{"compound": "Bi2O6Pb", "space_group": "P-31m", "method": "r²SCAN", "ΔE_f [eV atom⁻¹]": -0.98}
{"compound": "α-lead tin fluoride", "method": "r²SCAN+rVV10", "ΔE_f [eV atom⁻¹]": -2.53}
{"compound": "B2S4Sr", "space_group": "R-3", "method": "r²SCAN", "ΔE_f [eV atom⁻¹]": -1.09}
{"compound": "TlBi2CuSe4", "space_group": "R3m", "method": "r²SCAN+rVV10", "ΔE_f [eV atom⁻¹]": -0.39}